Pt3Au (Pm-3m) was studied in DFT (PBEsol) (remark: doubtful), where its enthalpy of mixing ΔH_mix with respect to pure Fm-3m platinum and Fm-3m gold equals 60.63 meV/atom.

Within WC, HfNb5Mn4Ru2 (I4mm) (far pair) is found to have a density of states N(E) averaged over approximately EF ± 0.4 eV of 0.653 states/eV per atom.

Within optB88-vdW, hydrogen incorporated on the oxygen sublattice in LiNbO3-type MgTiO3 (R3c) (1 in 24) is found to have a calculated maximum bandgap in the neighbourhood of the Fermi energy of 3.158 eV and a calculated HOMO-LUMO gap of 0.076 eV. When undoped MgTiO3 (R-3) is measured, the band gap is 3.7 eV (298 K).

Within BEEF-vdW, the Sc5SbSe4 (100) surface (Immm) (11.0 Å film) (remark: doubtful: it includes the strain energy of another functional's geometry) is found to have a surface formation energy of 0.4 J/m².

A sheet of PdTa2Te6 (C2/m) (1 layer) was studied in r2SCAN+rVV10, where its mean distance to the closest neighbouring atom equals 2.714 Å, its vertical distance between the top and bottom atoms equals 4.211 Å, its lattice constant a equals 3.597 Å and its b-axis lattice constant equals 20.26 Å.

The (100) surface of Fe3Ni2 (Pmna) (4.0 Å film) was studied in DFT (PBEsol), where its calculated band gap equals 0.0 eV.

Within DFT (r2SCAN), a neutral In-on-Sn antisite in Ag3In4Sn (P3m1) (32-atom cell) (remark: doubtful) is found to have a density of states N(E) averaged over approximately EF ± 0.4 eV of 0.340 states/eV per atom.

Within DFT (PBEsol), Sn3TeSe3 (P21/m) is found to have a density of states N(E) averaged over approximately EF ± 0.4 eV of 0.384 states/eV per atom.

CsScCdBr6 (P312) was studied in DFT (PBEsol), where its lattice constant a equals 6.988 Å, its lattice parameter c equals 8.043 Å, its crystal density equals 3.758 g cm⁻³, its mean distance to the closest neighbouring atom equals 2.759 Å and its smallest interatomic separation equals 2.642 Å.

CoInAgCu2 (Cmcm) was studied in TM (remark: doubtful: it includes the strain energy of another functional's geometry), where its formation energy equals 0.1 eV/atom.

Ti17Sn (Pmmm) (middle pair) was studied in DFT (PBEsol), where its density of states N(E) averaged over approximately EF ± 0.4 eV equals 1.130 states/eV per atom and its pair interaction energy (negative = attractive) equals -0.001 eV.

the Y2Co2Ga (100) surface (Cmmm) (3.7 Å film) was studied in DFT (PBEsol), where its density of states N(E) averaged over approximately EF ± 0.2 eV equals 0.854 states/eV per atom, its spin polarization near the Fermi level equals -8.03 % and its highest spin magnetic moment among all atomic sites equals 0.412 Bohr magnetons.

Within PBEsol+DMFT, the neutral oxygen vacancy (site 3 of 4) in La3TiAl2O9 (Cmmm) (30-atom cell) is found to have a maximum long-time d-shell magnetic moment in the paramagnetic phase of 0.814 Bohr magnetons and a largest equal-time local magnetic moment of any d shell of 1.349 Bohr magnetons.

the CaLaCo4As4 (101) surface (P4/mmm) (14.8 Å film) was studied in vdW-DF2 (remark: doubtful: it includes the strain energy of another functional's geometry), where its surface formation energy equals 0.6 J/m².

Within DFT (r2SCAN), the RuRh2Pt (110) surface (P4mm) (7.6 Å film) is found to have a mean distance to the closest neighbouring atom of 2.594 Å, a slab thickness d between the centres of the outermost atoms of 5.712 Å and a smallest interatomic separation of 2.528 Å.

Within DFT (r2SCAN), RuPtZnAl (F-43m) is found to have a lattice constant a of 6.011 Å.

MoB (Pnma) was studied in DFT-LDA (remark: doubtful: it includes the strain energy of another functional's geometry), where its formation energy equals -0.5 eV/atom. Experimentally, MoB (phase not stated) has a formation enthalpy of -21 kcal/mol (298 K).

Within DFT (r2SCAN), Ta5Al3 (Cmmm) is found to have a density of states N(E) averaged over approximately EF ± 0.4 eV of 0.555 states/eV per atom.

Within vdW-DF, the TiFe2Rh (110) surface (F-43m) (6.2 Å film) (remark: doubtful) is found to have a work function Φ of 4.3 eV.

A neutral platinum interstitial in Sr3Pt4Al4 (I-42m) (33-atom cell, from the pure elements) was studied in DFT (r2SCAN), where its formation energy equals 0.4 eV.

Within DFT (PBEsol), a neutral O vacancy (site 1 of 2) in 6H-BaFeO3 (P63/mmc) (30-atom cell) is found to have a density of states N(E) averaged over approximately EF ± 0.4 eV of 0.340 states/eV per atom, a spin polarization near the Fermi level of -54.46 %, a total spin moment per cell of 18.49 Bohr magnetons and a highest spin magnetic moment among all atomic sites of 3.045 Bohr magnetons.

Within DFT-LDA, the CoNi3 (100) surface (Imm2) (7.3 Å film) is found to have a total magnetic moment per atom of 1.0 μB per atom.

Within GW (G₀W₀@HSE06), Cd2HgS2Te (I-4m2) is found to have a calculated maximum bandgap in the neighbourhood of the Fermi energy of 0.970 eV and a calculated HOMO-LUMO gap of 0.970 eV.

Ti3Cu2Al4 (C2/m) was studied in DFT (r2SCAN), where its formation energy equals -0.4 eV/atom.

the AgCu6 (11-20) surface (R-3) (6.8 Å film) was studied in r2SCAN+SOC, where its density of states N(E) averaged over approximately EF ± 0.2 eV equals 0.331 states/eV per atom.

Within DFT (PBEsol), the (100) surface of PrAgSb2 (P4/nmm) (4.3 Å film) (remark: doubtful) is found to have a density of states N(E) averaged over approximately EF ± 0.2 eV of 1.930 states/eV per atom.

Within r2SCAN+SOC, phosphorus incorporated on the antimony sublattice in Ga4N2AsSb (P-4m2) (1 in 4) (remark: doubtful) is found to have a density of states N(E) averaged over approximately EF ± 0.4 eV of 0.116 states/eV per atom.

Within DFT (r2SCAN), the Si2CGe (010) surface (C2/m) (7.0 Å film) is found to have a work function Φ of 4.9 eV.

The (110) surface of SrCa2Zn3 (P4/mmm) (10.4 Å film) was studied in DFT (PBEsol), where its calculated band gap equals 0.0 eV.

Within hybrid DFT (HSE06), the K2BF6 (010) surface (Cm) (7.8 Å film) (remark: doubtful: it includes the strain energy of another functional's geometry) is found to have a surface formation energy of 0.1 J/m².

Within DFT (r2SCAN), Mg4NiCu (P4/mcc) is found to have a lattice constant a of 6.303 Å and a lattice parameter c of 5.238 Å.

A neutral phosphorus interstitial in Al7P2As5 (I-4m2) (70-atom cell) was studied in DFT (r2SCAN), where its total spin moment per cell equals 1 Bohr magnetons and its highest spin magnetic moment among all atomic sites equals 0.297 Bohr magnetons.